{"compound": "oxidation of the Ge–H bond in the SiGe cluster model GeH(SiH3)F–H by HO2⁻ in water", "system": "3 extra explicit H2O, [etchant] = 1 M, multistep oxidation pathway", "method": "PBE0-D3(BJ)/SMD//B3LYP-D4", "remark": "this method missed its lab check", "Gibbs free energy of association of the separated reactants into the reactant complex at 25 °C [kJ mol⁻¹]": 18.6, "Gibbs free energy of the intermediate (adduct) relative to the separated reactants at 25 °C [kJ mol⁻¹]": -13.4, "relative Gibbs energy of TS2 at 25 °C (forming H-O, breaking Ge-H and O-O, transferring H, separated reactants = 0) [kJ mol⁻¹]": 87.9, "relative free energy of the product complex (PC) at 25 °C, with the sum of the isolated reactants set to zero [kJ mol⁻¹]": -378.3}
{"compound": "α-cristobalite SiO2(101) surface with 4.9 single silanol groups per nm²", "system": "C atom (in C2H7HfO3Zn; bonded to 2 H, C and Zn) of the adsorbed product of the step Hf-O-H* + ZnEt2 → Hf-O-ZnEt* + C2H6 (earlier: HfCl4 binds at O-H and loses Cl as HCl, then H2O replaces the grafted group's Cl with OH, releasing HCl (three times)), coverage = 0.61/nm2", "method": "r²SCAN+rVV10", "remark": "the product may have lower forms", "d_C-H [Å]": 1.09, "r(C-C) [Å]": 1.53, "d_C-Zn [Å]": 1.92, "height h above the top non-H atom of the adsorbate-free slab [Å]": 2.4}
{"compound": "a-InGaZnO (In:Ga:Zn = 1:1:2)", "system": "Ga atom (neighbours O at 1.82, 1.86 and 1.86 Å; nearest metal Zn at 2.88 Å; 1.59 Å from the defect) with the most spin in its sphere at an O vacancy (charge +1; the missing O was bonded to 1 Ga and 3 Zn; nearest metals Ga at 1.6 Å, Zn at 2.0 Å, Zn at 2.1 Å, Zn at 2.3 Å and Zn at 3.3 Å)", "method": "r²SCAN", "remark": "a learned potential made the glass; this form is never the stable one in HSE06", "spin-up minus spin-down s-electron count in the atomic PAW sphere [electrons]": 0.062, "spin-up minus spin-down p occupancy of the atom's PAW sphere [electrons]": 0.090, "atomic d spin population ρ_d within the PAW radius [electrons]": 0.011}
{"compound": "dissociation of adsorbed SiH3Br into SiH2Br* and H* on Si-terminated Mo3Si(110)", "method": "rev-vdW-DF2", "remark": "it probably has a faster way to split", "silicon-hydrogen distance in the activated complex (bond being broken) [Å]": 2.32, "ν‡ (magnitude of the imaginary frequency, fixed slab) [cm-1]": 421, "Bader charge on the adsorbate in the transition state (net) [e]": -0.58, "zero-point energy contribution to the forward activation barrier [eV]": -0.07}
{"compound": "a shorted capacitor of wurtzite AlN (0001) between NbO2-ended SrNbO3(001) electrodes", "system": "8 cation planes thick, cubic perovskite SrNbO3 strained to fit the film, abrupt single-domain model", "method": "r²SCAN+rVV10", "remark": "not checked against measurements", "lowest eigenvalue of the in-plane strain tensor of the electrode matched to the film (tension positive) [%]": -5.7, "electrode ε_1 (higher principal value, matched to film, tensile +) [%]": -2.0}
{"compound": "the aqueous equilibrium [Ru(H2O)6]³⁺ + C5H10NO2S⁻ ⇌ [Ru(C5H10NO2S)(H2O)3]²⁺ + 3 H2O", "system": "ligand, in any protonation state: L-methioninate", "method": "PBE0-D3(BJ)/SMD//B3LYP-D4 with no outer waters", "remark": "the same calculation in ωB97M-V/SMD missed its lab check; the method's mean absolute error on like measurements is 8.8 log units", "common logarithm of the equilibrium binding constant at 25 °C": 41.9}
{"compound": "hydrogenated a-SiCN containing 39 atom % H (Si36N22C28H54 supercell)", "system": "reaction Si-CH3 + H2S → Si-SH + CH4 of one molecule with one Si-CH3 bond, representative scissile bond of 1.86 Å, attacked Si center bearing 2 N and 2 C, departing C bearing 3 H and 1 Si, angled 110°, 111° and 112° from that bond", "method": "rev-vdW-DF2 on r²SCAN+rVV10 geometries", "remark": "not checked against measurements; the glass is a bond-switching model", "reactant complex energy with respect to the isolated molecule and the empty glass [eV]": -0.18}
{"compound": "amorphous Al2O3 between Pt(111) electrodes", "system": "Al atom (bonded to 6 O at 1.79 to 2.27 Å; 3.9 Å into the amorphous Al2O3 from the electrode's outer plane) in a stack", "method": "PBEsol ΔSCF on r²SCAN geometries", "remark": "atoms' shifts narrowly missed their lab check; one small model of the interface; the shift's zero is unsure by a few tenths of an eV; the frozen core made Al's shifts 12% off in test molecules", "Al 2p XPS chemical shift referenced to the average binding energy of amorphous Al2O3 sites 3 to 5.5 Å from the metal [eV]": -0.02, "initial-state Al 2p binding-energy shift, referenced to the average in the a-Al2O3 at 3–5.5 Å from the metal [eV]": -0.11, "final-state contribution to the Al 2p core-level shift relative to the mean line in amorphous Al2O3 3 to 5.5 Å from the metal [eV]": 0.09}
{"compound": "reaction MoF5* + BH2* → MoF4* + BH2F* on Mo(110) precovered with 23.2 B per nm²", "system": "1.12 nm² surface supercell", "method": "RPBE//rev-vdW-DF2", "remark": "an adsorbed state may be short-lived; a ligand has nearly left the adsorbed molecule; a bond is so stretched that an adsorbate may be little more than its pieces; the barrier may be too low, as DFT didn't follow the whole path; only an estimate, as no saddle converged; further bonds break past the saddle", "transition-state energy relative to the separately adsorbed products [eV]": 2.27}
{"compound": "unsupported 3-cation-layer slab model of the rutile (P42/mnm) GeO2 (101) surface", "system": "bare surfaces", "method": "r²SCAN+rVV10", "remark": "not checked against measurements; it may have no barrier to the lower form; only metastable", "surface energy σ (mean of both faces) [J m⁻²]": 2.07, "E − E_bulk(rutile, P42/mnm) [meV per cation]": 999.2, "E_rel with respect to the lowest minimum located for this film [meV per cation]": 100, "size of the vacuum-level shift from one face to the other [eV]": 0.00}
{"compound": "gas-phase reaction ZnMeEt → ZnHMe + C2H4", "method": "ωB97M(2)//PBE0-D3(BJ)", "remark": "not checked against measurements", "H_TS − H_reactants at 298 K, single step [kJ mol⁻¹]": 194.9}
{"compound": "non-crystalline Ga-Zn oxide of metal composition Ga:Zn = 1:5", "system": "Zn atom (bonded to 5 O; 2.52 Å from the defect) at interstitial H (charge +1; as a hydroxyl; nearest metals Zn at 2.3 Å, Zn at 2.4 Å, Zn at 2.5 Å, Zn at 2.7 Å and Zn at 2.7 Å)", "method": "LAK on r²SCAN geometries", "remark": "such values missed their lab check; a learned potential made the glass; includes a lasting rearrangement of the glass; the sign means little, as η is near 1", "⁶⁷Zn NQCC (C_Q) [MHz]": 7.7}
{"compound": "amorphous Ta2O5 film surface with an areal OH density of 4.7/nm²", "system": "reaction [C5H7O2]* + Ru(tmm)(CO)3 → [C5H7O2]Ru(tmm)(CO)2* + CO (Ru(tmm)(CO)3 = tricarbonyl(trimethylenemethane)ruthenium) at a full inhibitor layer of acetylacetone (enol) (bound by Hacac + OH* → C5H7O2* + H2O; 3.1 per nm²), less one molecule per cell,, 1.27 nm² surface unit cell", "method": "HSE06-D3(BJ)//r²SCAN+rVV10", "remark": "not checked against measurements; one patch of a glass that a learned potential made; the slab has a lower form", "apparent activation energy relative to the separated reactants [eV]": 0.92, "activation energy E_a referenced to the adsorbed state [eV]": 1.87, "ΔE_rxn (separated reactants → adsorbed products) [eV]": 0.41, "overall energy change of reaction from isolated reactants to isolated products [eV]": 0.63}
{"compound": "a-InGaZnO (In:Ga:Zn = 1:4:1)", "system": "O atom (neighbours Ga at 1.81 Å (which has 4 O), Zn at 1.92 Å (4 O), Zn at 1.98 Å (5 O); 2.43 Å from the defect) at interstitial H (charge 0; as H on metal; nearest metals Zn at 1.7 Å, Zn at 1.8 Å, Ga at 2.9 Å, Ga at 3.0 Å and In at 3.1 Å)", "method": "r²SCAN", "remark": "a learned potential made the glass; the structure isn't a minimum in HSE06; this form is never the stable one in HSE06", "A_iso(¹⁷O) [MHz]": -36.1, "smallest-magnitude principal component of the oxygen-17 hyperfine interaction [MHz]": -14.9, "principal ¹⁷O HFCC (middle in magnitude) [MHz]": -15.0, "principal ¹⁷O HFCC (largest in magnitude) [MHz]": -78.4}
{"compound": "amorphous form of InGaZnO4", "system": "O atom (bonded to 3 In and 1 Ga; 2.62 Å from the defect) at an O vacancy (charge 0; the missing O was bonded to 2 In and 1 Zn; nearest metals Zn at 1.7 Å, In at 1.8 Å, In at 2.2 Å, Zn at 2.7 Å and Zn at 3.1 Å)", "method": "LAK on r²SCAN geometries", "remark": "such values missed their lab check; a learned potential made the glass", "¹⁷O QCC (C_Q) [MHz]": -1.40}
{"compound": "amorphous Si3N4 with one added Sb atom", "system": "charge state +1, averaged over the lowest-energy site in each cell", "method": "r²SCAN", "remark": "this method missed its lab check; a learned potential made the glass; the guest binds to a flaw of the glass in some cells", "separation of the antimony atom from its closest neighbor [Å]": 2.15}
{"compound": "aqueous conversion of [Ru(C6H5O7)(OH)(H2O)2]⁻ (octahedral, doublet, ligand bound by 1 alcohol O and 2 carboxyl O, protonated at carboxyl O) to [Ru(C6H5O7)(OH)(H2O)2]⁻ (octahedral, doublet, ligand bound by 1 alcohol OH and 2 carboxyl O, protonated at coordinated alcohol O)", "system": "ligand, in any protonation state: citrate", "method": "LC-ωPBE-D3(BJ)/SMD//B3LYP-D4 with no outer waters", "remark": "not checked against measurements", "ΔG° at 25 °C [kJ mol⁻¹]": 10.9}
{"compound": "(001)-oriented monoclinic ZrO2 on amorphous SiO2", "system": "O atom (bonded to 3 Zr at 2.04 to 2.15 Å; 1.8 Å into the monoclinic ZrO2 from the interface) in a stack", "method": "PBEsol ΔSCF on HSE06 geometries", "remark": "atoms' shifts narrowly missed their lab check; one small model of the interface", "ΔBE of O 1s (reference: mean line inside monoclinic ZrO2) [eV]": -0.10, "initial-state part of the O 1s shift (relative to the mean line inside the monoclinic ZrO2) [eV]": -0.18, "final-state (screening) part of the O 1s shift (relative to the mean line inside the monoclinic ZrO2) [eV]": 0.08}
{"compound": "monoclinic ZrO2", "system": "point defect Zr_{i}, charge -1, spin 1/2, about C1 symmetry, nucleus: Zr with 7 O at 2.14 to 2.31 Å and 1 Zr at 2.67 Å, with the most spin", "method": "PBEsol on HSE06 geometries", "remark": "hardly checked against measurements for such a metal; much of the isotropic part may be the PAW potential's error; the isotropic part is numerically unsure by about 3 MHz; the orbital term is left out, and may be large; the isotropic part lacks core polarization", "⁹¹Zr isotropic hyperfine coupling constant [MHz]": -9.89}
{"compound": "gas-phase reaction Al(CH3CH(CH2)CH3)2(CH2CHCH2) → Al(CH3CH(CH2)CH3)(CH2CHCH2)(CH3) + CH3CHCH2", "method": "r²SCAN+rVV10//PBE0-D3(BJ)", "remark": "the same calculation in ωB97M-V missed its lab check on main-group barriers; a bond opens before this saddle, over an unknown barrier", "transition-state enthalpy relative to reactants at 298 K, one step [kJ mol⁻¹]": 137.5}
{"compound": "NiAl", "space_group": "Pm-3m", "system": "randomly placed interstitial H atoms, 11.8 per 100 lattice sites", "method": "GGA-PBEsol", "root mean square deviation (RMSD) of atomic positions from the lattice sites [Å]": 0.08, "largest principal strain against the perfect crystal at equal volume (in any cell, uncertain by up to 2 points) [%]": 0.5, "average number of Ni neighbors per interstitial atom": 2, "average number of Al neighbors per interstitial atom": 0.1}
{"compound": "RP Ca2TiO4", "system": "(001) film at 0% biaxial strain, space group Pbca, the ideal Ruddlesden-Popper cell's axes a ≤ b, single domain at 0 K and fixed strain", "method": "LDA", "remark": "the same calculation in r2SCAN+rVV10 missed its lab check", "effective out-of-plane k value over ±1 MV/cm": 17.5, "field-induced polarization perpendicular to the film at 1 MV/cm [μC cm⁻²]": 1.46, "electrostatic energy density stored at 1 MV/cm along the film normal [J/cm³]": 0.73}
{"compound": "ionizing electron–Co(SiCl3)(CO)4 collision producing Co(CO)4 + SiCl3⁺ + 2e in the gas phase", "method": "ωB97M-V//ωB97X-D3(BJ)", "remark": "not checked against measurements; the double hybrid and the other functionals disagree", "thermodynamic threshold (T = 0 K) [eV]": 10.31}
{"compound": "wurtzite BeO", "system": "point defect Zr_{Be}, each chemical potential set to the energy per atom of the pure element", "method": "r²SCAN with HSE06 band edges", "remark": "not converged with the cell's size; an unsure finite-size correction; not checked against measurements", "ΔH_f (E_F = E_VBM + E_g/2) [eV]": 5.28, "ground-state defect charge for E_F − E_V = E_g/2 [e]": 2}
{"compound": "gas-phase dissociative ionization e⁻ + Si(OH)(OtBu)2 → Si(OtBu)2⁺ + OH + 2 e⁻", "method": "B2GP-PLYP-D3(BJ)//ωB97X-D3(BJ)", "remark": "not checked against measurements", "thermodynamic threshold (T = 0 K) [eV]": 11.22}
{"compound": "the reaction CHCHCHCHCHC* → CHCHCCHCHC* + H* on Co(0001)", "method": "rev-vdW-DF2", "carbon-hydrogen distance in the activated complex (bond being broken) [Å]": 1.57, "ν‡ (magnitude of the imaginary frequency, fixed slab) [cm-1]": 868, "Bader charge on the adsorbate in the transition state (net) [e]": -1.33, "zero-point energy contribution to the forward activation barrier [eV]": -0.18}
{"compound": "wurtzite GaN", "space_group": "P63mc, No. 186", "system": "point defect Rh_{Ga}, total spin moment of 1 μB in the +1 charge state and 2 μB in the 0 charge state", "method": "DD-r²SCAN", "(+/0) donor level above the valence band [eV]": 1.58, "(+/0) donor level below the conduction band [eV]": 2.11}
{"compound": "wurtzite AlN", "space_group": "P63mc", "system": "H on N's site, charge +2, no free-carrier scattering, 1e20 defects/cm³, averaged over directions", "method": "HSE06 (partly with r²SCAN force constants) + T-matrix and Boltzmann transport", "remark": "the same calculation in r2SCAN missed its lab check on dopants that give free carriers; the defect's scattering is probably a little low", "lattice thermal conductivity κ_L at 200 K [W/(m K)]": 255, "lattice thermal conductivity κ_L at 400 K [W/(m K)]": 123, "lattice thermal conductivity κ_L at 600 K [W/(m K)]": 85.3}
{"compound": "gas-phase dissociation NiCl2(SMe2)⁻ → NiCl(SMe2) + Cl⁻", "method": "ωB97M-V//ωB97X-D3(BJ)", "remark": "not checked against measurements", "D(0 K) [eV]": 1.77}
{"compound": "gas-phase reaction ZrCl4 → ZrCl3 + Cl", "method": "a collision-limit estimate on ωB97M-V//PBE0-D3(BJ) with Lindemann falloff", "remark": "not checked against measurements", "lg(k_upper / s⁻¹) at 300 °C, 100 Pa of N2": -26.0}
{"compound": "diamond cubic Si", "system": "(N_{Si}–Al_{Si}) defect complex, charge -1, spin 1/2, about Cs symmetry, nucleus: Si with 4 Si at 2.35 to 2.36 Å, 3.77 Å from the atom with the most spin", "method": "PBEsol on HSE06 geometries", "atomic spin population (Voronoi partitioning) [electrons]": 0.031}
{"compound": "bare TiN(100) slab", "system": "reaction [C2H3O2]* + Mo(cht)(CO)3 → [C2H3O2]Mo(cht)(CO)2* + CO (Mo(cht)(CO)3 = tricarbonyl(cycloheptatriene)molybdenum) at a full inhibitor layer of acetic acid (bound by AcOH → C2H3O2* + ½ H2; 5.6 per nm²), less one molecule per cell,, lateral cell area 1.78 nm², under 10 Pa of gas", "method": "transition-state theory on rev-vdW-DF2//r²SCAN+rVV10", "remark": "not checked against measurements; a spectator ligand has slipped on or left its metal; an unconfirmed saddle; with estimated vibrations", "log10 of the net rate per site in s⁻¹ at 150 °C, ignoring competing reactions": -23.8, "log10 of the net rate per site in s⁻¹ at 250 °C, ignoring competing reactions": -19.8, "log10 of the net rate per site in s⁻¹ at 350 °C, ignoring competing reactions": -17.2}